Task: estimate the DFT (r2SCAN) result for an O vacancy with added 2 H near the interface of SiO2 on relaxed Si0.25Ge0.75(001) (0.0 Å into the amorphous SiO2 from interface 1) (remark: one site in one model; shallow levels aren't counted).
Answer: equilibrium defect charge state across the full band gap of Si0.25Ge0.75 0.00 e